DFT results

| Formula | Space group | Case | Functional | Remark | Result |
|---|---|---|---|---|---|
| NaScGeBr3Cl3 | P1 | - | r2SCAN | - | E_form -1.71 eV atom⁻¹ |
| Ag2InScSe3S | P1 | - | LDA | doubtful: it includes the strain energy of another functional's geometry | E_form -0.65 eV atom⁻¹ |
| SrZn2AgGa | I4mm | keeping the SrZn2InGa lattice | optB88-vdW | - | electronic density of states near the Fermi level (within about 0.2 eV) 0.524 states/eV per atom |
| Zr2CuH2 | I4/mmm | - | LDA | - | electronic density of states near the Fermi level (within about 0.2 eV) 0.709 states/eV per atom |
| TlRbSe | F-43m | - | PBEsol+D3(BJ) | - | harmonic average of the effective mass of holes over crystal directions 0.978 m_e |
| Cs2Cd2OSe2 | C2/m | - | PBEsol | - | average ε_∞ 5.219; polarization-averaged long-wavelength refractive index 2.285 |
| AuInSe2 | C2 | - | WC | - | volume 25.7 A^3/atom |
| Ni2CuIn | Fm-3m | - | PBEsol | - | volume 12.8 A^3/atom |